Relaxed structures from a DFT study of N2O adsorbed on Ru(0001) precovered with 9.8 CO per nm²

They can include metastable forms and reference structures, such as a clean host or a free molecule. Learned potentials proposed many of the starting structures, and made any amorphous part.

A slab (C10N2O11Ru64), relaxed in rev-vdW-DF2 with the first 32 atoms held:
87
Lattice="10.8425 0 0 -5.4212 9.3898 0 0 0 25" pbc="T T F"
Ru 0 1.565 6
Ru 2.711 1.565 6
Ru 5.421 1.565 6
Ru 8.132 1.565 6
Ru -1.355 3.912 6
Ru 1.355 3.912 6
Ru 4.066 3.912 6
Ru 6.777 3.912 6
Ru -2.711 6.26 6
Ru 0 6.26 6
Ru 2.711 6.26 6
Ru 5.421 6.26 6
Ru -4.066 8.607 6
Ru -1.355 8.607 6
Ru 1.355 8.607 6
Ru 4.066 8.607 6
Ru 1.355 0.783 8.138
Ru 4.066 0.783 8.138
Ru 6.777 0.783 8.138
Ru 9.487 0.783 8.138
Ru 0 3.13 8.138
Ru 2.711 3.13 8.138
Ru 5.421 3.13 8.138
Ru 8.132 3.13 8.138
Ru -1.355 5.477 8.138
Ru 1.355 5.477 8.138
Ru 4.066 5.477 8.138
Ru 6.777 5.477 8.138
Ru -2.711 7.825 8.138
Ru 0 7.825 8.138
Ru 2.711 7.825 8.138
Ru 5.421 7.825 8.138
Ru 5.427 1.55 10.205
Ru -0.001 1.56 10.229
Ru -1.345 3.916 10.235
Ru -2.701 6.25 10.245
Ru 0.006 6.232 10.233
Ru 5.433 6.246 10.245
Ru 2.716 6.264 10.235
Ru -4.051 8.604 10.238
Ru -1.362 8.584 10.232
Ru 8.135 1.543 10.286
Ru 2.705 1.561 10.275
Ru 1.376 3.903 10.277
Ru 4.069 3.921 10.273
Ru 6.783 3.915 10.251
Ru 1.375 8.615 10.28
Ru 4.055 8.612 10.267
Ru 4.004 0.708 12.333
Ru 5.431 3.149 12.323
Ru 1.365 0.76 12.44
Ru 9.455 0.762 12.399
Ru 0.008 3.147 12.427
Ru 2.796 3.097 12.396
Ru 8.152 3.143 12.372
Ru -1.34 5.466 12.374
Ru 1.347 5.453 12.427
Ru 4.095 5.495 12.44
Ru 6.765 5.467 12.423
Ru -2.7 7.827 12.381
Ru 0.004 7.784 12.353
Ru 5.415 7.848 12.368
Ru 2.712 7.856 12.385
Ru 6.768 0.784 12.473
N 5.207 1.552 13.647
C -2.72 6.258 13.849
C 2.635 0.103 13.935
C 8.072 0.116 13.935
C 0.262 1.727 13.927
C 2.738 5.99 13.916
C 0.242 4.556 13.967
C 5.423 5.243 14.014
C 8.101 3.181 14.294
C 0.019 7.803 14.275
C 5.384 8.049 14.28
N 4.829 2.588 14.419
O 3.509 2.826 14.368
O -2.625 6.284 15.027
O 2.753 0.03 15.102
O 8.116 0.047 15.111
O 0.125 1.668 15.095
O 0.131 4.625 15.134
O 2.694 6.195 15.075
O 5.467 5.2 15.181
O 8.069 3.195 15.44
O 0.027 7.834 15.421
O 5.373 8.152 15.421

A slab (C10N2O11Ru64), relaxed in rev-vdW-DF2 with the first 32 atoms held:
87
Lattice="10.8425 0 0 -5.4212 9.3898 0 0 0 25" pbc="T T F"
Ru 0 1.565 6
Ru 2.711 1.565 6
Ru 5.421 1.565 6
Ru 8.132 1.565 6
Ru -1.355 3.912 6
Ru 1.355 3.912 6
Ru 4.066 3.912 6
Ru 6.777 3.912 6
Ru -2.711 6.26 6
Ru 0 6.26 6
Ru 2.711 6.26 6
Ru 5.421 6.26 6
Ru -4.066 8.607 6
Ru -1.355 8.607 6
Ru 1.355 8.607 6
Ru 4.066 8.607 6
Ru 1.355 0.783 8.138
Ru 4.066 0.783 8.138
Ru 6.777 0.783 8.138
Ru 9.487 0.783 8.138
Ru 0 3.13 8.138
Ru 2.711 3.13 8.138
Ru 5.421 3.13 8.138
Ru 8.132 3.13 8.138
Ru -1.355 5.477 8.138
Ru 1.355 5.477 8.138
Ru 4.066 5.477 8.138
Ru 6.777 5.477 8.138
Ru -2.711 7.825 8.138
Ru 0 7.825 8.138
Ru 2.711 7.825 8.138
Ru 5.421 7.825 8.138
Ru 2.707 1.575 10.245
Ru 5.435 1.569 10.245
Ru -1.347 3.918 10.239
Ru 1.367 3.898 10.244
Ru 6.78 3.898 10.245
Ru 2.729 6.257 10.244
Ru 5.411 6.258 10.245
Ru -4.053 8.6 10.237
Ru 1.354 8.597 10.238
Ru 0.012 1.563 10.261
Ru 8.129 1.567 10.264
Ru 4.073 3.909 10.25
Ru -2.69 6.262 10.259
Ru -0.007 6.264 10.262
Ru -1.347 8.588 10.259
Ru 4.073 8.598 10.262
Ru 9.488 0.783 12.337
Ru 1.368 0.804 12.416
Ru 4.068 0.757 12.36
Ru 6.774 0.805 12.412
Ru 0.03 3.122 12.416
Ru 2.696 3.119 12.404
Ru 5.447 3.115 12.416
Ru 8.111 3.121 12.411
Ru -1.352 5.513 12.36
Ru 1.345 5.484 12.364
Ru 4.068 5.495 12.403
Ru 6.799 5.488 12.36
Ru -2.681 7.808 12.357
Ru -0.029 7.804 12.359
Ru 2.732 7.803 12.416
Ru 5.409 7.802 12.416
C -1.338 3.781 13.842
C -4.173 8.668 13.848
C 1.481 8.661 13.844
C 1.252 2.295 13.942
C 6.807 2.324 13.938
C 4.101 3.888 13.857
C 4.06 7.167 13.942
C 4.061 0.702 14.278
C 1.304 5.509 14.282
C 6.839 5.519 14.278
N 9.481 0.789 14.441
O 4.059 3.915 15.04
O -1.357 3.974 15.013
O -4.016 8.578 15.02
O 1.305 8.579 15.015
O 1.287 2.304 15.121
O 6.825 2.317 15.119
O 4.069 7.128 15.122
O 4.058 0.69 15.426
O 1.295 5.515 15.43
O 6.845 5.527 15.426
N 9.474 0.795 15.579
O 9.468 0.801 16.754

A slab (C10N2O11Ru64), relaxed in rev-vdW-DF2 with the first 32 atoms held:
87
Lattice="10.8425 0 0 -5.4212 9.3898 0 0 0 25" pbc="T T F"
Ru 0 1.565 6
Ru 2.711 1.565 6
Ru 5.421 1.565 6
Ru 8.132 1.565 6
Ru -1.355 3.912 6
Ru 1.355 3.912 6
Ru 4.066 3.912 6
Ru 6.777 3.912 6
Ru -2.711 6.26 6
Ru 0 6.26 6
Ru 2.711 6.26 6
Ru 5.421 6.26 6
Ru -4.066 8.607 6
Ru -1.355 8.607 6
Ru 1.355 8.607 6
Ru 4.066 8.607 6
Ru 1.355 0.783 8.138
Ru 4.066 0.783 8.138
Ru 6.777 0.783 8.138
Ru 9.487 0.783 8.138
Ru 0 3.13 8.138
Ru 2.711 3.13 8.138
Ru 5.421 3.13 8.138
Ru 8.132 3.13 8.138
Ru -1.355 5.477 8.138
Ru 1.355 5.477 8.138
Ru 4.066 5.477 8.138
Ru 6.777 5.477 8.138
Ru -2.711 7.825 8.138
Ru 0 7.825 8.138
Ru 2.711 7.825 8.138
Ru 5.421 7.825 8.138
Ru 2.716 1.565 10.242
Ru 8.137 1.571 10.232
Ru -1.361 3.91 10.244
Ru 6.792 3.907 10.242
Ru 0.001 6.249 10.218
Ru 5.43 6.248 10.221
Ru 1.351 8.612 10.247
Ru 4.082 8.61 10.245
Ru 0.006 1.543 10.252
Ru 5.427 1.543 10.252
Ru 1.375 3.917 10.255
Ru 4.057 3.919 10.26
Ru 2.719 6.244 10.255
Ru -2.703 6.259 10.266
Ru -4.071 8.608 10.278
Ru -1.338 8.609 10.273
Ru 1.364 0.788 12.348
Ru 4.061 0.79 12.345
Ru 2.716 7.822 12.347
Ru 6.756 0.769 12.421
Ru 9.507 0.772 12.423
Ru 0.022 3.113 12.37
Ru 2.716 3.119 12.35
Ru 5.404 3.112 12.37
Ru 8.136 3.144 12.399
Ru -1.37 5.45 12.408
Ru 1.372 5.466 12.421
Ru 4.048 5.461 12.414
Ru 6.794 5.454 12.412
Ru 0.011 7.847 12.406
Ru 5.416 7.848 12.407
Ru -2.705 7.857 12.36
C 8.15 1.542 13.873
C -2.719 4.831 13.935
C 2.681 4.812 13.915
C -0.036 6.257 13.869
C 5.523 6.261 13.869
C 0.049 9.301 13.902
C 5.374 9.315 13.901
C 0.053 3.101 14.287
C 5.353 3.092 14.286
C 2.723 7.82 14.273
N -2.702 7.884 14.437
O 0.141 0.025 15.064
O 5.292 0.015 15.067
O 8.13 1.59 15.055
O 2.707 4.625 15.079
O -2.709 4.776 15.114
O -0.047 6.283 15.055
O 5.473 6.284 15.053
O 0.056 3.102 15.435
O 5.335 3.087 15.434
O 2.725 7.823 15.42
N -2.695 7.839 15.574
O -2.689 7.809 16.75

A slab (C10N2O11Ru64), relaxed in rev-vdW-DF2 with the first 32 atoms held:
87
Lattice="10.8425 0 0 -5.4212 9.3898 0 0 0 25" pbc="T T F"
Ru 0 1.565 6
Ru 2.711 1.565 6
Ru 5.421 1.565 6
Ru 8.132 1.565 6
Ru -1.355 3.912 6
Ru 1.355 3.912 6
Ru 4.066 3.912 6
Ru 6.777 3.912 6
Ru -2.711 6.26 6
Ru 0 6.26 6
Ru 2.711 6.26 6
Ru 5.421 6.26 6
Ru -4.066 8.607 6
Ru -1.355 8.607 6
Ru 1.355 8.607 6
Ru 4.066 8.607 6
Ru 1.355 0.783 8.138
Ru 4.066 0.783 8.138
Ru 6.777 0.783 8.138
Ru 9.487 0.783 8.138
Ru 0 3.13 8.138
Ru 2.711 3.13 8.138
Ru 5.421 3.13 8.138
Ru 8.132 3.13 8.138
Ru -1.355 5.477 8.138
Ru 1.355 5.477 8.138
Ru 4.066 5.477 8.138
Ru 6.777 5.477 8.138
Ru -2.711 7.825 8.138
Ru 0 7.825 8.138
Ru 2.711 7.825 8.138
Ru 5.421 7.825 8.138
Ru 2.715 1.549 10.241
Ru 8.139 1.546 10.242
Ru 5.426 1.568 10.236
Ru -1.344 3.912 10.245
Ru 1.353 3.912 10.248
Ru 4.086 3.909 10.246
Ru 6.766 3.91 10.248
Ru 5.427 6.246 10.243
Ru -2.708 6.25 10.24
Ru 2.718 6.253 10.241
Ru -4.048 8.614 10.235
Ru 4.057 8.614 10.237
Ru 0.008 1.575 10.291
Ru 0.005 6.257 10.265
Ru -1.349 8.611 10.261
Ru 1.363 8.607 10.259
Ru 0.005 7.79 12.345
Ru 5.425 7.839 12.334
Ru 1.369 0.771 12.392
Ru 4.041 0.769 12.421
Ru 6.804 0.767 12.425
Ru 9.479 0.771 12.391
Ru 0.001 3.143 12.377
Ru 2.712 3.126 12.358
Ru 5.421 3.147 12.392
Ru 8.136 3.124 12.357
Ru -1.339 5.46 12.393
Ru 1.337 5.459 12.39
Ru 4.088 5.458 12.403
Ru 6.759 5.458 12.406
Ru -2.713 7.848 12.424
Ru 2.719 7.848 12.429
C 0.021 1.518 13.822
C 5.436 1.429 13.879
C 5.427 4.771 13.934
C -2.856 6.344 13.876
C 2.886 6.348 13.88
N 0.003 5.351 13.959
C -2.488 9.28 13.969
C 2.478 9.269 13.976
C 8.165 3.149 14.277
C 2.686 3.152 14.279
C 5.429 7.903 14.262
O 0.007 7.497 14.406
N 0.007 6.279 14.845
O 0.002 1.632 15.001
O 5.423 1.551 15.053
O 5.427 4.704 15.109
O -2.806 6.265 15.053
O 2.82 6.261 15.055
O -2.583 9.325 15.138
O 2.583 9.319 15.144
O 2.675 3.166 15.425
O 8.178 3.164 15.424
O 5.43 7.934 15.408

A slab (C10N2O11Ru64), relaxed in rev-vdW-DF2 with the first 32 atoms held:
87
Lattice="10.8425 0 0 -5.4212 9.3898 0 0 0 25" pbc="T T F"
Ru 0 1.565 6
Ru 2.711 1.565 6
Ru 5.421 1.565 6
Ru 8.132 1.565 6
Ru -1.355 3.912 6
Ru 1.355 3.912 6
Ru 4.066 3.912 6
Ru 6.777 3.912 6
Ru -2.711 6.26 6
Ru 0 6.26 6
Ru 2.711 6.26 6
Ru 5.421 6.26 6
Ru -4.066 8.607 6
Ru -1.355 8.607 6
Ru 1.355 8.607 6
Ru 4.066 8.607 6
Ru 1.355 0.783 8.138
Ru 4.066 0.783 8.138
Ru 6.777 0.783 8.138
Ru 9.487 0.783 8.138
Ru 0 3.13 8.138
Ru 2.711 3.13 8.138
Ru 5.421 3.13 8.138
Ru 8.132 3.13 8.138
Ru -1.355 5.477 8.138
Ru 1.355 5.477 8.138
Ru 4.066 5.477 8.138
Ru 6.777 5.477 8.138
Ru -2.711 7.825 8.138
Ru 0 7.825 8.138
Ru 2.711 7.825 8.138
Ru 5.421 7.825 8.138
Ru 2.714 1.549 10.241
Ru 8.139 1.547 10.242
Ru 5.426 1.569 10.236
Ru -1.344 3.912 10.245
Ru 1.353 3.912 10.248
Ru 4.086 3.909 10.245
Ru 6.765 3.911 10.248
Ru 5.427 6.246 10.243
Ru -2.709 6.25 10.239
Ru 2.718 6.254 10.24
Ru -4.048 8.614 10.235
Ru 4.056 8.615 10.237
Ru 0.008 1.576 10.291
Ru 0.005 6.258 10.265
Ru -1.349 8.611 10.261
Ru 1.363 8.607 10.259
Ru 0.004 7.79 12.346
Ru 5.424 7.841 12.334
Ru 1.369 0.772 12.393
Ru 4.041 0.77 12.421
Ru 6.803 0.767 12.425
Ru 9.478 0.772 12.391
Ru 0.001 3.144 12.377
Ru 2.712 3.127 12.357
Ru 5.42 3.147 12.39
Ru 8.135 3.124 12.357
Ru -1.339 5.46 12.391
Ru 1.336 5.46 12.388
Ru 4.088 5.459 12.405
Ru 6.758 5.458 12.408
Ru -2.713 7.85 12.424
Ru 2.718 7.849 12.429
C 0.019 1.52 13.822
C 5.433 1.423 13.88
C 5.429 4.781 13.935
C -2.859 6.346 13.877
C 2.888 6.35 13.88
N 0.002 5.348 13.958
C -2.497 9.284 13.967
C 2.475 9.271 13.976
C 2.682 3.161 14.278
C 8.165 3.154 14.278
C 5.426 7.906 14.262
O 0.006 7.495 14.405
N 0.007 6.277 14.845
O 0 1.637 15.001
O 5.419 1.55 15.053
O 5.426 4.706 15.109
O -2.805 6.268 15.053
O 2.819 6.264 15.055
O -2.594 9.331 15.137
O 2.582 9.321 15.144
O 2.667 3.182 15.424
O 8.181 3.172 15.424
O 5.427 7.937 15.408

A slab (C10N2O11Ru64), relaxed in rev-vdW-DF2 with the first 32 atoms held:
87
Lattice="10.8425 0 0 -5.4212 9.3898 0 0 0 25" pbc="T T F"
Ru 0 1.565 6
Ru 2.711 1.565 6
Ru 5.421 1.565 6
Ru 8.132 1.565 6
Ru -1.355 3.912 6
Ru 1.355 3.912 6
Ru 4.066 3.912 6
Ru 6.777 3.912 6
Ru -2.711 6.26 6
Ru 0 6.26 6
Ru 2.711 6.26 6
Ru 5.421 6.26 6
Ru -4.066 8.607 6
Ru -1.355 8.607 6
Ru 1.355 8.607 6
Ru 4.066 8.607 6
Ru 1.355 0.783 8.138
Ru 4.066 0.783 8.138
Ru 6.777 0.783 8.138
Ru 9.487 0.783 8.138
Ru 0 3.13 8.138
Ru 2.711 3.13 8.138
Ru 5.421 3.13 8.138
Ru 8.132 3.13 8.138
Ru -1.355 5.477 8.138
Ru 1.355 5.477 8.138
Ru 4.066 5.477 8.138
Ru 6.777 5.477 8.138
Ru -2.711 7.825 8.138
Ru 0 7.825 8.138
Ru 2.711 7.825 8.138
Ru 5.421 7.825 8.138
Ru 0.018 1.562 10.244
Ru 2.7 1.563 10.245
Ru -1.356 3.902 10.239
Ru 4.079 3.905 10.237
Ru -2.697 6.264 10.245
Ru 5.417 6.27 10.245
Ru -4.06 8.604 10.25
Ru -1.352 8.593 10.245
Ru 1.364 8.614 10.239
Ru 4.077 8.593 10.244
Ru 5.442 1.568 10.259
Ru 8.124 1.569 10.262
Ru 1.362 3.903 10.261
Ru 6.784 3.893 10.259
Ru -0.003 6.261 10.264
Ru 2.722 6.258 10.261
Ru 1.356 5.477 12.336
Ru 1.357 0.8 12.403
Ru 4.089 0.794 12.36
Ru 6.78 0.818 12.359
Ru 9.476 0.789 12.364
Ru 0.021 3.108 12.416
Ru 2.698 3.108 12.416
Ru 5.45 3.113 12.357
Ru 8.102 3.109 12.359
Ru -1.358 5.5 12.411
Ru 4.079 5.5 12.417
Ru 6.778 5.452 12.36
Ru -2.686 7.81 12.417
Ru -0.021 7.816 12.412
Ru 2.74 7.817 12.417
Ru 5.406 7.814 12.403
C -1.23 3.965 13.843
C 3.958 3.974 13.848
C 1.372 8.473 13.843
C 1.35 2.465 13.942
C -1.328 7.027 13.938
C 3.959 6.987 13.942
C -4.027 8.586 13.858
C 4.132 0.826 14.278
C 9.434 0.813 14.282
C 6.772 5.398 14.278
N 1.345 5.483 14.441
O -1.406 3.886 15.014
O 4.114 3.884 15.02
O -4.074 8.611 15.041
O 1.353 8.666 15.014
O 1.358 2.427 15.122
O -1.309 7.016 15.119
O 3.997 6.999 15.122
O 4.141 0.834 15.426
O 9.424 0.819 15.43
O 6.769 5.386 15.426
N 1.333 5.489 15.578
O 1.323 5.495 16.753

A slab (C10N2O11Ru64), relaxed in rev-vdW-DF2 with the first 32 atoms held:
87
Lattice="10.8425 0 0 -5.4212 9.3898 0 0 0 25" pbc="T T F"
Ru 0 1.565 6
Ru 2.711 1.565 6
Ru 5.421 1.565 6
Ru 8.132 1.565 6
Ru -1.355 3.912 6
Ru 1.355 3.912 6
Ru 4.066 3.912 6
Ru 6.777 3.912 6
Ru -2.711 6.26 6
Ru 0 6.26 6
Ru 2.711 6.26 6
Ru 5.421 6.26 6
Ru -4.066 8.607 6
Ru -1.355 8.607 6
Ru 1.355 8.607 6
Ru 4.066 8.607 6
Ru 1.355 0.783 8.138
Ru 4.066 0.783 8.138
Ru 6.777 0.783 8.138
Ru 9.487 0.783 8.138
Ru 0 3.13 8.138
Ru 2.711 3.13 8.138
Ru 5.421 3.13 8.138
Ru 8.132 3.13 8.138
Ru -1.355 5.477 8.138
Ru 1.355 5.477 8.138
Ru 4.066 5.477 8.138
Ru 6.777 5.477 8.138
Ru -2.711 7.825 8.138
Ru 0 7.825 8.138
Ru 2.711 7.825 8.138
Ru 5.421 7.825 8.138
Ru 8.138 1.562 10.245
Ru 1.352 3.902 10.229
Ru 6.787 3.912 10.233
Ru 4.074 8.607 10.231
Ru 0 1.571 10.252
Ru 2.727 1.569 10.258
Ru 5.409 1.573 10.257
Ru -1.345 3.903 10.25
Ru 4.07 3.901 10.258
Ru -2.72 6.26 10.263
Ru 0.016 6.263 10.258
Ru 2.707 6.257 10.258
Ru 5.437 6.26 10.265
Ru -4.064 8.588 10.259
Ru -1.352 8.599 10.255
Ru 1.36 8.583 10.254
Ru 4.067 0.762 12.347
Ru -2.725 7.815 12.314
Ru -0.012 7.828 12.347
Ru 1.376 0.743 12.385
Ru 6.74 0.756 12.366
Ru 9.489 0.803 12.42
Ru -0.021 3.118 12.405
Ru 2.726 3.112 12.423
Ru 5.396 3.112 12.438
Ru 8.153 3.116 12.418
Ru -1.371 5.509 12.387
Ru 1.349 5.497 12.418
Ru 4.101 5.493 12.378
Ru 6.777 5.515 12.355
Ru 2.69 7.808 12.437
Ru 5.446 7.808 12.354
C 9.427 2.312 13.943
C 4.051 2.528 13.938
C 6.806 3.776 13.854
C 1.383 3.904 13.871
C 1.504 6.947 13.934
C 3.967 8.68 13.857
C 1.415 0.657 14.294
C 6.672 0.722 14.285
C -1.429 5.592 14.296
C 4.194 5.55 14.297
O 6.801 4.022 15.013
O 4.169 8.574 15.02
O 4.047 2.319 15.098
O 9.464 2.33 15.121
O 1.333 3.898 15.054
O 1.324 7.037 15.095
O 1.42 0.627 15.444
O 6.662 0.718 15.433
O -1.455 5.612 15.445
O 4.234 5.575 15.444
O -1.429 8.564 16.078
N -2.032 8.213 17.045
N -2.607 7.88 17.963

A slab (C10N2O11Ru64), relaxed in rev-vdW-DF2 with the first 32 atoms held:
87
Lattice="10.8425 0 0 -5.4212 9.3898 0 0 0 25" pbc="T T F"
Ru 0 1.565 6
Ru 2.711 1.565 6
Ru 5.421 1.565 6
Ru 8.132 1.565 6
Ru -1.355 3.912 6
Ru 1.355 3.912 6
Ru 4.066 3.912 6
Ru 6.777 3.912 6
Ru -2.711 6.26 6
Ru 0 6.26 6
Ru 2.711 6.26 6
Ru 5.421 6.26 6
Ru -4.066 8.607 6
Ru -1.355 8.607 6
Ru 1.355 8.607 6
Ru 4.066 8.607 6
Ru 1.355 0.783 8.138
Ru 4.066 0.783 8.138
Ru 6.777 0.783 8.138
Ru 9.487 0.783 8.138
Ru 0 3.13 8.138
Ru 2.711 3.13 8.138
Ru 5.421 3.13 8.138
Ru 8.132 3.13 8.138
Ru -1.355 5.477 8.138
Ru 1.355 5.477 8.138
Ru 4.066 5.477 8.138
Ru 6.777 5.477 8.138
Ru -2.711 7.825 8.138
Ru 0 7.825 8.138
Ru 2.711 7.825 8.138
Ru 5.421 7.825 8.138
Ru 0.008 1.546 10.233
Ru 8.134 1.565 10.239
Ru 1.376 3.915 10.234
Ru 4.057 3.916 10.242
Ru 0.001 6.258 10.24
Ru 5.436 6.251 10.232
Ru -4.073 8.613 10.242
Ru 5.428 1.548 10.252
Ru 2.716 1.562 10.267
Ru -1.366 3.919 10.25
Ru 6.793 3.917 10.263
Ru -2.706 6.243 10.263
Ru 2.719 6.254 10.265
Ru -1.338 8.61 10.252
Ru 1.359 8.605 10.28
Ru 4.075 8.604 10.265
Ru 0.01 3.124 12.334
Ru 2.685 7.84 12.308
Ru 6.745 0.749 12.359
Ru 1.352 0.776 12.394
Ru 4.097 0.765 12.365
Ru 9.505 0.759 12.449
Ru 2.714 3.136 12.394
Ru 5.418 3.111 12.364
Ru 8.136 3.149 12.425
Ru -1.369 5.465 12.423
Ru 1.385 5.474 12.448
Ru 4.046 5.467 12.425
Ru 6.801 5.464 12.416
Ru -2.694 7.838 12.365
Ru 5.421 7.848 12.424
Ru 0.014 7.868 12.359
C 2.678 1.582 13.822
C 8.208 1.531 13.856
C 8.129 4.691 13.946
C 0.072 6.209 13.856
C 5.355 6.301 13.881
C 2.694 4.955 13.979
C 5.188 9.275 13.979
C 0.02 3.118 14.258
C 5.403 3.096 14.282
C -2.682 7.856 14.282
O 2.776 1.526 15.003
O 7.978 1.478 15.016
O -0.001 6.429 15.018
O -2.703 4.689 15.124
O 2.718 4.821 15.147
O 5.411 6.266 15.062
O 5.317 9.321 15.147
O 0.021 3.116 15.406
O 5.394 3.106 15.429
O -2.689 7.858 15.43
N 2.662 7.856 15.836
N 2.744 7.817 16.968
O 2.83 7.782 18.15
